Compound  Space group  Case  Method  Remark  Result
5-cation-layer free-standing (100) slab of NaCl-type AlN (Fm-3m)  -  bare surfaces  r2SCAN+rVV10  not checked against measurements; the k-mesh can miss a band edge  EA (bulk band edge, mean of both faces) -0.73 eV
amorphous InZnO_x (In/Zn = 1/2)  -  O atom (neighbours Zn at 1.94 Å (which has 4 O), Zn at 1.97 Å (3 O), Zn at 2.07 Å (4 O), Zn at 2.17 Å (5 O); 2.73 Å from the defect) at an O vacancy (charge +2; the missing O was bonded to 1 In and 3 Zn; nearest metals Zn at 2.0 Å, Zn at 2.2 Å, In at 2.4 Å, Zn at 2.7 Å and Zn at 3.3 Å)  LAK on r2SCAN geometries  such values missed their lab check; a learned potential made the glass; includes a lasting rearrangement of the glass; the sign means little, as η is near 1  C_Q(¹⁷O) -2.47 MHz; asymmetry parameter of the nuclear quadrupole interaction 0.84
one Bi atom on suspended single-layer 1T-ZrS2 with a closest-spaced pair of V_S, one per face  -  -  RPBE on r2SCAN+rVV10 geometries  the same calculation in r2SCAN+rVV10 missed its lab check; may not be converged; the empty opening is metastable  binding energy at the global-minimum site with respect to the free atom, positive if bound 2.38 eV; saddle-point energy for passing through, measured from the free-atom limit -0.59 eV; energy of the most strongly bound site measured from the adatom state on the pristine sheet -2.08 eV; transition-state energy of through-layer migration, adatom on the pristine layer as reference -0.30 eV
V2AlC (vanadium aluminium carbide)  P63/mmc  hydrogen at an interstitial site, another low-energy site, H with 1 Al and 3 V neighbors, 1.53 Å from the nearest ideal Al lattice position  RPBE on rescaled r2SCAN geometries  not checked against measurements  relative energy (above r2SCAN's most stable site, which has H next to 3 V and 3 Al and 1 C; without zero-point energy) 0.06 eV
NiSi (nickel monosilicide)  Pnma  interstitial sulfur (S_i) diffusion, in its stable configuration S displaces Ni and occupies its site, along [010], where diffusion is fastest, S2 pressure of 1 bar, dilute limit assumed, compound formation neglected  r2SCAN+rVV10 + harmonic transition-state theory on rescaled r2SCAN geometries and vibrations  not checked against measurements; the small cell strains the saddle, raising its energy; the barrier within one plane is at rougher settings; one saddle of the network is mostly a move of host atoms, with an assumed prefactor; an unconverged hop may be higher; a lower path may have been missed  log₁₀[Φ/(atoms m⁻¹ s⁻¹)] at 100 °C -40.9; log₁₀[Φ/(atoms m⁻¹ s⁻¹)] at 400 °C -15.2; log₁₀[Φ/(atoms m⁻¹ s⁻¹)] at 800 °C -3.2
RuAl (ruthenium monoaluminide)  Pm-3m  one P atom captured by the Al monovacancy, P coordination: 8 Ru + 6 Al  r2SCAN+rVV10 on rescaled r2SCAN geometries  not checked against measurements; the lone vacancy reconstructs, with one Ru atom moved from its own site to a site of Al  interstitial P–vacancy binding energy without zero-point correction (positive = attractive) 7.05 eV; vacancy trap binding energy for the phosphorus interstitial (attraction positive, r2SCAN ZPVE included) 7.10 eV
polar orthorhombic (Pca21) Hf0.5Zr0.5O2 with Al on 6.25% of the cation sites and compensating vacancies on 1.56% of the O sites  -  (001) film at -3% biaxial strain, one quasi-random Hf15Zr15Al2O63 cell, uniform polarization reversal with the polar and spacer layers swapping roles  r2SCAN+rVV10  -  cell volume per cation at the saddle point 31.85 Å^3; theoretical bandgap (at the transition state) 4.01 eV
Si(100)(2×1)-H, one H atop each dimer atom  -  etch step (*Si)Si(OH)3 + H2O2(g) → *Si(OH) + Si(OH)4(g) (H2O2 breaking the last Si-Si back bond; once the site has reacted with 2 H2O), surface unit cell of 1.18 nm²  HSE06-D3(BJ)//r2SCAN+rVV10  not checked against measurements  adsorption energy of the reactant in the initial state, negative when bound -0.44 eV; ΔE_r from isolated reactants to desorbed products -4.89 eV; final-state energy before desorption, relative to the separated reactants -5.58 eV; product desorption energy 0.69 eV
β-Si3N4  P63/m  Al on Si's site next to interstitial O, charge +1, spin 1, about C1 symmetry, nucleus: Al with 4 N at 1.79 to 1.95 Å and 1 O at 1.92 Å, part of the defect, 1.88 Å from the atom with the most spin  r2SCAN on HSE06 geometries  the isotropic part lacks core polarization  ²⁷Al isotropic hyperfine coupling constant -20.3 MHz; ²⁷Al anisotropic hyperfine constant b (A∥ = a + 2b) -0.15 MHz
isolated neutral N–Mg diatomic system  -  most stable electronic state found within the spin-unrestricted approach  scalar-relativistic CCSD(T)  unlike r2SCAN's  N↑ − N↓ at 1.8 Å separation 3
O3/H/Si0.5Ge0.5(100)-(2×1) with 1 ML H, i.e. one H per surface dimer atom  -  coverage 0.82 per nm², reacted: split into O (on Si) and O2 (on Ge and Si), 1 O-O bond opened  rev-vdW-DF2//r2SCAN+rVV10  not checked against measurements; one random arrangement of the alloy; other products may be lower  adsorption energy of the reacted state relative to the gas-phase molecule (negative if exothermic) -7.00 eV
initially uncovered monoclinic-phase HfO2 (-111) facet following adsorption of 3.1 HF per square nanometre  -  removal of one surface atom as H2O(g), surface unit cell of 1.31 nm²  r2SCAN+rVV10  not checked against measurements; a rebuilt layer, which a real surface needn't reach; an upper bound  removal energy of the most easily removed site found, with surface species providing any ligands 1.64 eV
OH-terminated α-cristobalite SiO2(101) bearing 4.9 single Si–OH groups per square nanometer  -  surface O atom (bonded to Si, and to Si of the adsorbate; level with the adsorbate-free surface's top heavy atom) beside the adsorbed product of the step O-H* + SiH(NMe2)3 → O-SiH(NMe2)2* + HNMe2, θ = 0.61 nm⁻²  r2SCAN+rVV10  the product may have lower forms  bond length d(O-Si) 1.61 Å; O–Si bond length to the adsorbate 1.62 Å
amorphous GaZnO_x (Ga/Zn = 2/1)  -  Ga atom (bonded to 4 O; 3.65 Å from the defect) at an O vacancy holding one H (charge +1; as H on metal; the missing O was bonded to 2 Ga and 2 Zn; nearest metals Ga at 1.8 Å, Zn at 2.1 Å, Ga at 2.4 Å, Zn at 2.6 Å and Ga at 3.4 Å)  HSE06 on r2SCAN geometries  such values missed their lab check; a learned potential made the glass  nuclear quadrupole coupling constant C_Q of ⁷¹Ga 18.1 MHz
amorphous InZnO_x (In/Zn = 2/1)  -  O atom (bonded to 1 In and 3 Zn at 1.87 to 2.31 Å), defect-free quenched configuration #1  r²SCAN  such values missed their lab check; a learned potential made the glass  C_Q(¹⁷O) 2.53 MHz; asymmetry parameter of the nuclear quadrupole interaction 0.78
clean Ru(0001)  -  reaction RuO4 → RuO3* + O* at a full inhibitor layer of thiophene (bound by thiophene → C4H4S*; 2.5 per nm²), 1.57 nm² surface unit cell  r2SCAN+rVV10  not checked against measurements; other bonds change too  final-state energy with products adsorbed, relative to reactants at infinite separation -3.52 eV